Computed values

HSE06 hybrid DFT run on LaPd6Si4 in P-6m2, Bi substituting for Si (9-fold site), 1 in 12 finished: near-Fermi-level density of states (DOS, window half-width ≈ 0.4 eV) = 0.373 states/eV per atom